DFT results

Within DFT-HSE06, ordered Sn$_{0.2}$Ge$_{0.1}$Si$_{0.7}$ in #44 is found to have a theoretical min. direct gap of 0.520 eV.

NaBaMnF$_{6}$ in #9 was studied in PBE+U, where its largest local magnetic moment (spin contribution) equals 3.820 Bohr magnetons.

Within DFT-r2SCAN, KHF2 in I4/mcm (-0.75% uniaxial strain along [100]) is found to have a conduction-band effective mass of 0.57 mₑ.

WTiSe$_{4}$ in #187 was studied in rev-vdW-DF2 (remark: doubtful), where its mean density of states in a window of roughly ±0.2 eV centred on E$_{F}$ equals 0.222 states/eV per atom.

CoCu in #194 was studied in MACE-MPA-0 (machine-learned potential), where its shear modulus (VRH average) equals 70.91 GPa, its E$_{Hill}$ equals 186.8 GPa, its second-order elastic constant C$_{11}$ equals 307.0 GPa, its second-order elastic constant C$_{12}$ equals 170.2 GPa, its second-order elastic constant C$_{13}$ equals 78.19 GPa and its second-order elastic constant C$_{33}$ equals 281.0 GPa.

Within DFT-PBEsol, Co$_{3}$Au$_{3}$Sn$_{2}$ in #38 (-2% uniaxial strain along [100]) is found to have a mean density of states in a window of roughly ±0.2 eV centred on E$_{F}$ of 1.141 states/eV per atom, a spin polarization ratio near the Fermi energy of -63.16 % and a largest local magnetic moment (spin contribution) of 1.566 Bohr magnetons.

Within DFT (LDA), ordered Ga$_{0.5}$Al$_{0.5}$P$_{0.75}$Sb$_{0.25}$ in #6 is found to have a hole effective mass m$_{h}$* harmonically averaged over directions of 0.302 mₑ, a shear modulus (VRH average) of 46.48 GPa, an E$_{Hill}$ of 116.6 GPa, a Poisson's ratio ν$_{H}$ in the Hill approximation of 0.254 and a Vickers hardness H$_{V}$ from an empirical formula of 7.018 GPa.

Within DFT-r2SCAN, Sn$_{2}$GePb$_{5}$ in #156 (+0.75% uniaxial strain along [0001]) is found to have a mean density of states in a window of roughly ±0.4 eV centred on E$_{F}$ of 0.248 states/eV per atom.

Na$_{6}$ZnSn$_{2}$ in #12 (+1.2% biaxial strain in the (010) plane) was studied in PET-OMat-S (machine-learned potential), where its ΔE vs. the undeformed cell equals 0.834 meV atom⁻¹ and its mean in-plane normal stress in the tension-positive convention equals 0.391 GPa.

Within rVV10, tetragonal iron monotelluride in #129 is found to have a mean density of states in a window of roughly ±0.2 eV centred on E$_{F}$ of 0.642 states/eV per atom, a ⟨v$_{F}$⟩ of 2.756 10⁵ m/s, a spin polarization ratio near the Fermi energy of 28.93 %, a largest local magnetic moment (spin contribution) of 1.990 Bohr magnetons and a Poisson's ratio ν$_{H}$ in the Hill approximation of 0.278. Measurements on FeTe (P4/nmm) find an ordered moment of 2 μB (for Fe, approximate value, slight excess Fe, neutron diffraction).

BiSbSe3 in Pnma (-3% uniaxial strain along [010], other dimensions held) was studied in PBE+D3(BJ), where its ΔE vs. the undeformed cell equals 6.282 meV atom⁻¹ and its uniaxial stress σ (positive in tension) equals -2.541 GPa.

Within PBEsol+U, FeScO$_{3}$ in #155 is found to have a net spin moment of 0.00 μB per atom.

Within DFT (LDA), a sheet of Pb2SnGeS4 (remark: doubtful) is found to have an IP of 3.82 eV.

A two-dimensional (2D) nanosheet of ordered MoTaSe$_{1.5}$Te$_{2.5}$ was studied in PBE+D3(BJ), where its mean nearest-neighbor separation equals 2.682 angstrom, its separation of the outermost nuclei along the surface normal equals 10.62 angstrom, its lattice parameter a equals 3.365 angstrom, its b-axis lattice constant equals 6.303 angstrom and its average of the 8 shortest interatomic distances from the Ta site equals 2.788 angstrom.

Within r2SCAN+rVV10, KLaZr$_{2}$O$_{6}$ in #121 is found to have a hole effective mass m$_{h}$* harmonically averaged over directions of 1.343 mₑ.

PbCdTe$_{2}$ in #140 (at 1.5 GPa) was studied in DFT-r2SCAN, where its lattice parameter a equals 7.995 angstrom, its unit cell dimension c equals 7.394 angstrom, its mass density equals 8.078 g/cm3, its mean nearest-neighbor separation equals 3.008 angstrom, its shortest Pb nearest-neighbour distance equals 3.437 angstrom and its d$_{max}$ from Pb to its first coordination shell equals 3.998 angstrom.